Simulation summary

With r²SCAN+rVV10, we obtain for the reaction O-SiMe3* + O3 → O-SiMe2(CH2-OOOH)* (oxidant's insertion; following O-H* + SiMe3(NMe2) → O-SiMe3* + HNMe2; the grafted Si is bonded to one O of the surface) on alpha-cristobalite SiO₂ (101) surface, single silanol coverage 4.9 /nm² (lateral cell area of 1.63 nm²) a product-state bond length of the newly formed C–O bond of 1.42 angstrom and a product-state bond length of the newly formed H–O bond of 0.97 angstrom.